When C substituting for N in Ga4NAs2Sb (I-4) (1 in 4) is calculated with DFT-PBEsol, the substitution energy E_sub is 1.8 eV.